ωB97X-D3(BJ) run on gaseous Cu(OH)(Me-amd)⁻, singlet, rearranged, anion of: (N,N'-dimethylacetamidinato)(hydroxo)copper finished: energy of zero-point vibrations = 3.901 eV
scalar-relativistic Hartree-Fock run on free pair of neutral aluminum and krypton atoms, lowest electronic state found, relative to the separate atoms (remark: not checked against measurements) finished: interatomic potential at 1.1 Å = 70.97 eV, interatomic potential at 1.2 Å = 50.28 eV, interatomic potential at 1.3 Å = 35.40 eV, interatomic potential at 1.4 Å = 24.86 eV, interatomic potential at 1.5 Å = 17.51 eV, interatomic potential at 1.6 Å = 12.41 eV
TASK run on an N vacancy near the interface of Si4O5N2 on Si(001), 1.9 Å into the amorphous Si4O5N2 from interface 2, at a site bonded to 3 Si (remark: one site in one model; shallow levels aren't counted; the defect moves or rebonds away from this site) finished: q for all EF within the Si band gap = 1 e
rev-vdW-DF2 run on PhSH adsorbed on bare TiN(100), coverage 0.86 per nm², intact finished: shortest S_ads–Ti_surf bond distance = 2.71 angstrom
detailed balance with unit sticking on rev-vdW-DF2 run on CH3CCC(CH3)O_ads on molybdenum (110) (remark: this method missed its lab check on binding energies) finished: log10 of the desorption rate constant in s⁻¹ at 200 °C = -32.3, log10 of the desorption rate constant in s⁻¹ at 300 °C = -23.1, log10 of the desorption rate constant in s⁻¹ at 400 °C = -16.8
DFT (PBEsol) run on H/Si(110) (H-capped everywhere but the reacting site), band of the Si-H stretch of SiH bonded to three Si (2 modes per cell) at the reacting site before the step SiH2Cl2(g) → SiH2Cl* + Cl* (at two bonded surface atoms (bare Si and bare Si)), 1.3 nm² cell (remark: not checked against measurements; rough, from few k-points) finished: IR band intensity per simulation cell (sum over both field directions parallel to the surface) = 150 km/mol
r²SCAN with semicore states run on amorphous Ga-Zn-O with Ga:Zn = 1:5, O atom (bonded to 1 Ga and 3 Zn at 1.85 to 2.05 Å), defect-free, quenched sample 2 (remark: such values missed their lab check; a learned potential made the glass) finished: C_Q(¹⁷O) = -2.36 MHz
HSE06 on r²SCAN geometries run on amorphous In-Ga-Zn oxide (In:Ga:Zn = 1:3:6), Zn atom (bonded to 3 O; to 4 O without the defect; 2.43 Å from the defect) at an O vacancy holding one H (charge +1; as H on metal; the missing O was bonded to 1 In and 2 Zn; nearest metals Zn at 1.9 Å, In at 2.1 Å, Zn at 2.4 Å, Zn at 3.0 Å and Zn at 3.0 Å) (remark: such values missed their lab check; a learned potential made the glass) finished: nuclear quadrupole coupling constant C_Q of ⁶⁷Zn = 57.0 MHz
r²SCAN ΔSCF on r²SCAN+rVV10 geometries run on α-cristobalite SiO2(101) with 4.9 single silanols per nm², C atom (in C4H12NSi; bonded to 3 H and N; one of 2 alike) of the adsorbed product of the step O-H* + SiMe2(NMe2)2 → O-SiMe2(NMe2)* + HNMe2, coverage 0.61 per nm² (remark: not checked against measurements; the product may have lower forms) finished: carbon 1s core-level shift (CLS) vs. the C atom with 3 H and one N as nearest neighbours in the free SiMe2(NMe2)2 molecule = 0.25 eV, initial-state contribution to ΔEB(C 1s), referenced to the C site with one N and 3 H neighbors in Si(CH3)2[N(CH3)2]2(g) = 0.86 eV, final-state screening contribution to the C 1s core-level shift vs C bound to 3 H and one N in gaseous bis(dimethylamino)dimethylsilane = -0.61 eV
PBEsol ΔSCF on r²SCAN+rVV10 geometries run on bare amorphous InGaZnO4, C atom (bonded to 2 O and C) of intact adsorbed acetic acid, coverage 0.86 per nm² (remark: not checked against measurements; one small patch, and a learned potential made the glass; at best metastable, as a reacted form is lower; less sure, as electrons probably drifted into a level that the hole pulls down) finished: C 1s binding energy shift relative to C bonded to 2 O and C in gas-phase AcOH = -0.70 eV
scalar-relativistic MP2 run on free pair of neutral iron and antimony atoms, lowest electronic state found, spin-unrestricted (remark: unlike r2SCAN's) finished: Nα − Nβ at R = 1 Å = 1, Nα − Nβ at R = 1.3 Å = 1, Nα − Nβ at R = 1.8 Å = 5
PBE0-D3(BJ)//ωB97X-D3(BJ) run on gas-phase electron-impact dissociative ionization SiH3(NH2) + e⁻ → H⁺ + SiH2(NH2) + 2e⁻ (remark: not checked against measurements) finished: thermochemical threshold at 0 K = 17.27 eV
PBE0-D3(BJ)//ωB97X-D3(BJ) run on gas-phase ion-pair formation e⁻ + AlH(OMe) → AlH⁺ + OCH3⁻ + e⁻ (remark: not checked against measurements) finished: thermochemical threshold at 0 K = 10.13 eV
DFT (PBEsol) run on antipolar orthorhombic (Pbca) HfO2 with N on 9.38% of the anion sites and compensating vacancies on 4.69% of the O sites, stress-free, Hf32O55N6 cell (remark: not checked against measurements) finished: shortest edge length of the pseudo-cubic unit cell = 5.029 angstrom, median of the three pseudocubic lattice parameters = 5.071 angstrom, longest pseudocubic axis = 5.154 angstrom
HSE06 on r²SCAN geometries run on amorphous In-Ga-Zn-O (In:Ga:Zn = 1:3:2), Zn atom (neighbours O at 1.89, 1.97 and 2.01 Å; nearest metal In at 2.77 Å; 4.78 Å from the defect) with the most spin in its sphere at an O vacancy holding one H (charge 0; as H on metal; the missing O was bonded to 1 In, 1 Ga and 2 Zn; nearest metals Ga at 1.6 Å, Zn at 1.9 Å, In at 2.6 Å, Zn at 2.6 Å and Zn at 3.6 Å) (remark: not checked against measurements; a learned potential made the glass; it may ionize in a larger cell; the isotropic part lacks core polarization; this form is never the stable one in HSE06) finished: isotropic HFCC of ⁶⁷Zn = 380 MHz, ⁶⁷Zn HFC tensor principal value of least magnitude = 368 MHz, ⁶⁷Zn hyperfine principal value (intermediate in magnitude) = 370 MHz, principal ⁶⁷Zn hyperfine coupling constant of largest magnitude = 403 MHz
ωB97M-V without VV10//ωB97X-D3(BJ) run on gaseous NbFCl4, name: tetrachlorofluoroniobium finished: molecular dipole moment = 0.14 D